First-principles data

crystal & symmetry & system & functional & remark & result \\
\hline
NaCd₂ & Fd3̄m & - & DFT-LDA & doubtful & D(E) averaged from about 0.2 eV below to about 0.2 eV above EF 0.352 states/eV per atom \\
SrCaHfNbO₆ & I4̄ & - & GGA-PBE & - & D(E) averaged from about 0.2 eV below to about 0.2 eV above EF 0.279 states/eV per atom \\
LuNi2Si2 & I4/mmm & -3% biaxial strain in the (001) plane, other dimensions held & DFT-LDA & - & D(E) averaged from about 0.2 eV below to about 0.2 eV above EF 0.635 states/eV per atom \\
W₂Pt & Fm3̄m & - & r²SCAN & - & D(E) averaged from about 0.2 eV below to about 0.2 eV above EF 1.204 states/eV per atom; ⟨vF⟩ 4.270 10⁵ m/s \\
Ge₇C & Amm2 & - & GGA-PBEsol & - & D(E) averaged from about 0.2 eV below to about 0.2 eV above EF 0.145 states/eV per atom \\
Cr₂FeRuN & P4/mmm & +1% biaxial strain in the (110) plane & r2SCAN+rVV10 & - & D(E) averaged from about 0.2 eV below to about 0.2 eV above EF 1.135 states/eV per atom \\
L10 CuNi & - & - & r²SCAN & doubtful & D(E) averaged from about 0.2 eV below to about 0.2 eV above EF 1.030 states/eV per atom \\
TiNbI6 & Fm-3m & at 1 GPa & DFT-LDA & - & D(E) averaged from about 0.2 eV below to about 0.2 eV above EF 0.734 states/eV per atom; largest on-site spin moment 0.239 μ_B \\